First-principles data

CrAl, thin (110)-oriented layer, roughly 11 Å in thickness, outermost Al sites occupied by In
functional: DFT-PBEsol
remark: doubtful
average distance from each atom to its closest neighbor: 2.403 Å
thickness excluding van der Waals radii: 10.71 Å
substituent–host NN distance in the slab: 2.645 Å

Hg3S2Se(010) surface [Cc, No. 9], slab thickness = 19.0 Å
functional: DFT (r2SCAN)
average distance from each atom to its closest neighbor: 2.549 Å
slab thickness between the outermost nuclei: 17.45 Å
shortest interatomic contact: 2.485 Å